At the r2SCAN molecular dynamics level, the recoil ejection of Mo from the surface of initially bare Mo(100), then modified (added F: 5.1 per nm²) (kick along the outward normal to the Mo atom, which has 9 Mo-Mo and 1 Mo-F bonds to the surface and lies 1.48 Å below the highest atom, 0.79 nm² cell at 0 K, one trajectory after a recoil of 7.082 eV) shows a height of the Mo atom above its initial position at 15.25 fs of 0.55 Å, a height of the Mo atom above its initial position at 32.52 fs of 1.06 Å, a height of the Mo atom above its initial position at 51.16 fs of 1.53 Å, a height of the Mo atom above its initial position at 74.04 fs of 2.03 Å, a height of the Mo atom above its initial position at 103.46 fs of 2.55 Å and a height of the Mo atom above its initial position at 136.15 fs of 3.02 Å.